formula & system & theory & remark & effective correlation energy U_eff at charge state -1 [eV] \\
\hline
interstitial O near the interface of SiO2 on 4H-SiC(11-20) & 1.7 Å into the amorphous SiO2 from interface 1, bonded to 1 O + 1 Si at charge 0, bonded to 2 Si at charge -2 & HSE06 & one site in one model; its rebonding leaves an atom further out short of a bond; its depth differs with its charge; this method missed its lab check & 1.16 \\